Computed values

With r2SCAN+D3(BJ), we obtain for a neutral F vacancy in POF in P21 (36-atom cell, from the pure elements) an E_form of 4.7 eV.